crystal, symmetry, case, functional, remark, result
amorphous SiO2 with 4.1×10¹⁴ OH/cm², -, "reaction O-H* + SiMe3(NC4H8) → O-SiMe3* + pyrrolidine (first ligand exchange), lateral cell area of 1.45 nm²", r2SCAN+rVV10, not checked against measurements; one patch of a glass that a learned potential made, "E_ads before reaction (negative = bound) -1.20 eV; energy of the separated products relative to the separated reactants -0.97 eV; reaction energy from separated reactants to adsorbed products, before desorption -1.88 eV; desorption energy of the gaseous product 0.92 eV"
interstitial Cl in amorphous In-Ga-O with an In/Ga atomic ratio of 3/1, -, "at a site where it rests at charge -1 as a chloride ion, with Cl bonded to In at 2.47 Å, In at 2.64 Å, Ga at 2.69 Å, Fermi level at the conduction band minimum, against ½Cl2", DD-PBE0, a learned potential made the glass; not checked against measurements; one site in one model, ΔEf (charge -1) 0.11 eV
Al-site W at the [1-10] symmetric tilt Σ3 (111) grain boundary in CsCl-type RuAl, -, one segregated atom for every 0.62 nm² of boundary, PBEsol, not checked against measurements; the fracture surfaces are metastable, "Rice-Wang change in work of separation per solute atom, solute at its most stable site on either fracture surface (negative if embrittling) -0.86 eV"
amorphous Ga-Zn oxide (Ga:Zn = 1:5), -, "Zn atom (bonded to 4 O; 3.52 Å from the defect) at interstitial H (charge +1; as a hydroxyl; nearest metals Ga at 2.3 Å, Zn at 2.6 Å, Ga at 2.7 Å, Zn at 2.9 Å and Zn at 3.1 Å)", r²SCAN, "not checked against measurements; a learned potential made the glass; without the cell's charged background, about 0.2 eV higher per unit of positive charge; with the core hole its sign may differ", Zn 1s XPS binding energy shift (initial-state approximation) referenced to the mean of all Zn sites in the defect-free film -0.24 eV; change in the atom's initial-state Zn 1s binding energy on introducing the defect 0.05 eV
wurtzite gallium(III) nitride, P63mc, "Na-for-Ga substitution, charge 0, spin 1, about Cs symmetry, nucleus: Ga with 4 N at 1.93 to 1.94 Å, 1.94 Å from the atom with the most spin, mean of 2 alike, the lower in isotropic coupling's size of 2 such", r2SCAN on HSE06 geometries, the isotropic part lacks core polarization; in a test radical the isotropic part was over 25% off the all-electron value, ⁶⁹Ga isotropic hyperfine coupling -47.4 MHz; ⁶⁹Ga anisotropic hyperfine parameter b (A∥ = a + 2b) 0.74 MHz
SiMe3(NMe2) adsorbed on β-Si3N4(0001) with 6.0 F and 6.0 NH per nm², -, "molecular adsorption, coverage 0.67 nm⁻²", RPA+rSE@PBEsol//r2SCAN+rVV10, not checked against measurements, adsorption energy (negative if bound) -0.47 eV
surface reaction EtCpH(ads) → EtCp(ads) + H(ads) on Co(0001), -, EtCpH: 1-ethylcyclopentadiene, optB88-vdW//rev-vdW-DF2, not checked against measurements, reaction energy at infinite separation of the adsorbed species -0.55 eV
"dissociative electron ionisation of an isolated NbF2Cl2 molecule into NbFCl2⁺, atomic fluorine and 2 outgoing electrons", -, -, PBE0-D3(BJ)//ωB97X-D3(BJ), not checked against measurements, thermodynamic threshold energy at 0 K 13.67 eV
the gas-phase dissociative ionization e⁻ + Pt(MeCp)Me2 → PtMe2 + MeCp⁺ + 2 e⁻, -, -, ωB97M-V//ωB97X-D3(BJ), not checked against measurements; a ground state's spin is unsure, thermodynamic threshold energy at 0 K 10.35 eV
amorphous-phase InGaZnO4, -, "O atom (neighbours Ga at 1.79 Å (which has 4 O), In at 2.02 Å (5 O)), pristine structure from quench run 8, 1 eV line broadening, absolute energy scale set by the measured peak of ZnO", r2SCAN with a full core hole, such values missed their lab check; a learned potential made the glass, oxygen K-edge photoabsorption onset (defined by σ reaching 0.25 Mb) 531.08 eV; center of mass of the O K-edge XAS spectrum between 528 and 548 eV 538.21 eV; energy of the 1st of 3 peaks in the oxygen K-edge X-ray absorption spectrum 533.2 eV; energy position of oxygen K-edge XANES peak 2 of 3 535.7 eV; energy position of peak 3 of 3 in the O K-edge absorption spectrum 545.6 eV
gaseous GeH3Ph, -, name: phenylgermane, binary-encounter-Bethe (BEB) theory on Hartree-Fock orbitals with an ωB97M-V threshold, not checked against measurements, total electron-impact ionization cross section at the peak 16.8 Å²; electron impact energy at maximum σ_ion 70 eV
gas-phase reaction Mo(C6H6)(CO)3 → Mo(CO)3 + C6H6, -, -, rev-vdW-DF2//PBE0-D3(BJ), not checked against measurements, molar enthalpy of reaction at 298 K 243.6 kJ/mol